Simulation summary

[harmonic transition-state theory on optB88-vdW//rev-vdW-DF2] *SiF(CH3)3 → *Si(CH3)3 + *F over Mo(110) (remark: the same calculation in rev-vdW-DF2 missed its lab check on barriers): log10 of the forward rate constant in s⁻¹ at 200 °C = 3.5, log10 of the forward rate constant in s⁻¹ at 300 °C = 4.8, log10 of the forward rate constant in s⁻¹ at 400 °C = 5.7, log10 of the backward rate constant in site⁻¹ s⁻¹ at 300 °C and unit coverages = 2.5, log10 of the reaction probability per incident gas molecule at 300 °C = -5.7
[harmonic transition-state theory on r²SCAN+rVV10//rev-vdW-DF2] H atom transfer from adsorbed Ni(CH2CHCH2)2 to the Si-terminated NiSi2(111) surface, leaving Ni(CH2CHCH2)(CH2CCH2)* (remark: the same calculation in rev-vdW-DF2 missed its lab check on barriers; the barrier may be too low, as DFT didn't follow the whole path): log10 of the forward rate constant in s⁻¹ at 200 °C = -1.0, log10 of the forward rate constant in s⁻¹ at 300 °C = 1.6, log10 of the forward rate constant in s⁻¹ at 400 °C = 3.4, log10 of the backward rate constant in site⁻¹ s⁻¹ at 300 °C and unit coverages = 2.1, log10 of the reaction probability per incident gas molecule at 300 °C = 0.0
[harmonic transition-state theory on r²SCAN+rVV10//rev-vdW-DF2] the reaction CH3N(CH2)NH2* + O* → CH3N(CH)NH2* + OH* on W(110) (remark: the same calculation in rev-vdW-DF2 missed its lab check on barriers): base-10 logarithm of the per-site forward rate constant in s⁻¹ at 200 °C and unit coverages = -0.9, base-10 logarithm of the per-site forward rate constant in s⁻¹ at 300 °C and unit coverages = 1.6, base-10 logarithm of the per-site forward rate constant in s⁻¹ at 400 °C and unit coverages = 3.3, log10 of the backward rate constant in site⁻¹ s⁻¹ at 300 °C and unit coverages = 6.3
[harmonic transition-state theory on r²SCAN+rVV10//rev-vdW-DF2] reaction Zr(N(CH3)2)2* → Zr(CH3NCH2)(N(CH3)2)* + H* on Si-terminated ZrSi2(021) (axes c < a < b) (remark: the same calculation in rev-vdW-DF2 missed its lab check on barriers; the barrier may be too low, as DFT didn't follow the whole path): log10 of the forward rate constant in s⁻¹ at 200 °C = 2.6, log10 of the forward rate constant in s⁻¹ at 300 °C = 4.4, log10 of the forward rate constant in s⁻¹ at 400 °C = 5.6, log10 of the backward rate constant in site⁻¹ s⁻¹ at 300 °C and unit coverages = 0.9
[harmonic transition-state theory on optB88-vdW//rev-vdW-DF2] the reaction CH2OH* → CH2* + OH* on Mo/N-terminated β-Mo2N(001) (remark: the same calculation in rev-vdW-DF2 missed its lab check on barriers; the program warned about an electronic state): log10 of the forward rate constant in s⁻¹ at 200 °C = 9.0, log10 of the forward rate constant in s⁻¹ at 300 °C = 9.7, log10 of the forward rate constant in s⁻¹ at 400 °C = 10.2
[harmonic transition-state theory on rev-vdW-DF2] reaction Ru(cymene)(chd)* → Ru(cyclo[CH2CHCHCHCHCH])(cymene)* + H* on Ru(10-11), chd: 1,3-cyclohexadiene, cymene: p-cymene (remark: this method missed its lab check on barriers; a lower path, on which other bonds change too, may exist): log10 of the forward rate constant in s⁻¹ at 200 °C = 6.5, log10 of the forward rate constant in s⁻¹ at 300 °C = 7.7, log10 of the forward rate constant in s⁻¹ at 400 °C = 8.5, log10 of the backward rate constant in site⁻¹ s⁻¹ at 300 °C and unit coverages = -24.3, log10 of the reaction probability per incident gas molecule at 300 °C = 0.0
[harmonic transition-state theory on optB88-vdW//rev-vdW-DF2] surface reaction Rh(CH2CHCH2)3(ads) → Rh(CH2CHCH2)2(ads) + CH2CHCH2(ads) on NH-covered Rh(111) (3.8 NH per nm²), in-plane cell area 1.57 nm² (remark: the same calculation in rev-vdW-DF2 missed its lab check on clean surfaces' barriers; only an estimate, as no saddle converged; may be too fast, as any rise to the separated fragments isn't counted): log10 of the forward rate constant in s⁻¹ at 200 °C = 7.9, log10 of the forward rate constant in s⁻¹ at 300 °C = 8.8, log10 of the forward rate constant in s⁻¹ at 400 °C = 9.5
[harmonic transition-state theory on optB88-vdW//rev-vdW-DF2] the reaction BF* + H* → HF* + B* on Ir(111) (remark: the same calculation in rev-vdW-DF2 missed its lab check on barriers; the saddle is only one stage's, and another may be higher; DFT didn't follow the whole path): base-10 logarithm of the per-site forward rate constant in s⁻¹ at 200 °C and unit coverages = -11.7, base-10 logarithm of the per-site forward rate constant in s⁻¹ at 300 °C and unit coverages = -7.4, base-10 logarithm of the per-site forward rate constant in s⁻¹ at 400 °C and unit coverages = -4.4, log10 of the backward rate constant in site⁻¹ s⁻¹ at 300 °C and unit coverages = 10.9